DFT results

Formula  System  Theory  Remark  Result
amorphous Ga-Zn oxide (Ga:Zn = 1:2)  Zn atom (bonded to 3 O; to 4 O without the defect; 3.92 Å from the defect) at interstitial H (charge -1; as a hydroxyl; nearest metals Zn at 2.4 Å, Zn at 2.4 Å, Zn at 2.7 Å, Zn at 2.9 Å and Ga at 3.3 Å)  LAK on r2SCAN geometries  such values missed their lab check; a learned potential made the glass; metals trap two of the electrons, and in HSE06 such forms are almost never as stable as charge +1; includes a lasting rearrangement of the glass  quadrupole coupling C_Q of ⁶⁷Zn 34.5 MHz
amorphous Ga-Zn-O with Ga:Zn = 1:5  Zn atom (bonded to 4 O at 1.93 to 2.10 Å), defect-free, melt-quenched sample 4  DFT (r2SCAN)  such values missed their lab check; a learned potential made the glass  quadrupole coupling C_Q of ⁶⁷Zn 11.5 MHz; field-gradient asymmetry η 0.81